DFT results

Formula & System & Method & Remark & Result \\
\hline
amorphous Ga2O3 & O atom (bonded to 3 Ga; 3.30 Å from the defect) at an O vacancy with one H 2.9 Å away (charge -1; as H on metal; the missing O was bonded to 3 Ga; the metals nearest to the vacant site are Ga at 1.3 Å, Ga at 1.6 Å, Ga at 2.6 Å, Ga at 3.5 Å and Ga at 3.5 Å) & DFT-r2SCAN & such values missed their lab check; a learned potential made the glass; metals trap two of the electrons & oxygen-17 quadrupolar coupling C_Q 5.73 MHz; electric field gradient asymmetry parameter 0.55 \\
amorphous In-Ga-Zn oxide (In:Ga:Zn = 5:1:3) & O atom (neighbours Ga at 1.88 Å (which has 3 O), In at 2.05 Å (5 O), In at 2.18 Å (6 O); 2.96 Å from the defect) at an O vacancy (charge 0; the missing O was bonded to 1 In, 1 Ga and 1 Zn; nearest metals Ga at 1.4 Å, Zn at 1.6 Å, In at 2.1 Å, Zn at 3.3 Å and Zn at 3.4 Å), 1 eV broadening, energy scale calibrated to ZnO's measured peak & LAK with a full core hole on r2SCAN geometries & such values missed their lab check; a learned potential made the glass & leading-edge position of the O K-edge XAS at σ$_{abs}$ = 0.25 Mb 531.73 eV; centre of gravity of the oxygen K-edge X-ray absorption spectrum over 528–548 eV 538.17 eV; photon energy of the 1st of 3 absorption maxima at the oxygen K edge 533.4 eV; hν at the 2nd of 3 O K-edge absorption maxima 536.9 eV; energy of the 3rd of 3 absorption maxima at the oxygen K edge 543.7 eV \\
interfacial Zr in the Rh(111)/Ti-TiN(111) coincidence interface (Ti-terminated TiN) & one solute atom per 1.00 nm², matched at 16:13 surface cells, rotated by 13.9°, TiN strained by -0.4% and -0.4% & DFT-PBEsol & the same calculation in r2SCAN missed its lab check; an idealized interface, with no sites tried inside the TiN; the conductor would break within itself first & Rice-Wang change in cleavage work per impurity atom (negative when embrittling), impurity left on the TiN side of the cleaved interface 3.16 eV \\
a shorted capacitor of polar (Pca21) ZrO2 (001) between RuAl(110) electrodes & 8 cation planes thick, CsCl-type RuAl strained to fit the film, abrupt single-domain model, polarization counted from cubic fluorite, polarized from bottom to top, with one O moved from the film's outermost layer into the electrode at the top interface, one per 80 Å², neutral cell & PBEsol with a finer k-mesh on r2SCAN+rVV10 geometries & the same calculation in r2SCAN+rVV10 missed its lab check; includes a change in the film far from the defect; includes a slide or shear of the stack & energy change on moving that oxygen atom into the electrode 1.85 eV \\